Calculated properties

PtPd3Ge4 (Pm), -1% biaxial strain in the (001) plane by MS2 → computed band gap 0.00 eV
Ga2AlBAs4 (P3m1) by DFT (PBEsol) → computed band gap 0.00 eV